First-principles data

formula & symmetry & case & functional & remark & result \\
\hline
YMnCoGe2 & I-4m2 & - & PBEsol+DMFT & - & largest long-lived d-shell local moment in the paramagnetic state 2.326 Bohr magnetons; max. instantaneous d moment 2.814 Bohr magnetons \\
CuBr2 & Pa-3 & - & PBEsol+DMFT & - & largest long-lived d-shell local moment in the paramagnetic state 0.017 Bohr magnetons; max. instantaneous d moment 0.254 Bohr magnetons; quasi-particle mass in units of the bare band mass 1.001 \\
Sr$_{2}$PdGa$_{3}$ & #194 & - & PBEsol+DMFT & - & largest long-lived d-shell local moment in the paramagnetic state 0.005 Bohr magnetons; max. instantaneous d moment 0.693 Bohr magnetons; quasi-particle mass in units of the bare band mass 1.003 \\
Rh$_{5}$Ni$_{3}$ & #119 & lattice parameters set to Co$_{5}$Ni$_{3}$ values & PBEsol+DMFT & - & largest long-lived d-shell local moment in the paramagnetic state 0.174 Bohr magnetons; max. instantaneous d moment 1.258 Bohr magnetons; quasi-particle mass in units of the bare band mass 1.363 \\
CuAl$_{2}$O$_{4}$ & #227 & uniaxially strained by +1% along [111] & PBEsol+DMFT & - & largest long-lived d-shell local moment in the paramagnetic state 0.946 Bohr magnetons; max. instantaneous d moment 0.975 Bohr magnetons \\
Ni$_{3}$In & #194 & 16 GPa & PBEsol+DMFT & - & largest long-lived d-shell local moment in the paramagnetic state 0.150 Bohr magnetons; max. instantaneous d moment 0.989 Bohr magnetons; quasi-particle mass in units of the bare band mass 1.710 \\
TaPd5Zn4 & P4/mmm & - & PBEsol+DMFT & - & largest long-lived d-shell local moment in the paramagnetic state 0.000 Bohr magnetons; max. instantaneous d moment 0.678 Bohr magnetons; quasi-particle mass in units of the bare band mass 1.004 \\
CrIn$_{12}$ & #204 & - & PBEsol+DMFT & not the ground state & largest long-lived d-shell local moment in the paramagnetic state 4.106 Bohr magnetons; max. instantaneous d moment 4.232 Bohr magnetons \\
Ti$_{2}$ZrCo$_{3}$ & #123 & - & PBEsol+DMFT & - & largest long-lived d-shell local moment in the paramagnetic state 0.249 Bohr magnetons; max. instantaneous d moment 1.614 Bohr magnetons; quasi-particle mass in units of the bare band mass 1.376 \\
Co$_{2}$NiCu & #11 & uniaxially strained by +1.5% along [100] & PBEsol+DMFT & - & largest long-lived d-shell local moment in the paramagnetic state 0.997 Bohr magnetons; max. instantaneous d moment 1.642 Bohr magnetons; quasi-particle mass in units of the bare band mass 2.470 \\
Nb$_{5}$CrN$_{6}$ & #12 & - & PBEsol+DMFT & not the ground state & largest long-lived d-shell local moment in the paramagnetic state 2.544 Bohr magnetons; max. instantaneous d moment 2.832 Bohr magnetons \\
Fe$_{5}$CoPd$_{2}$Ni$_{2}$ & #123 & -2% (001) biaxial strain & PBEsol+DMFT & - & largest long-lived d-shell local moment in the paramagnetic state 2.546 Bohr magnetons; max. instantaneous d moment 2.767 Bohr magnetons \\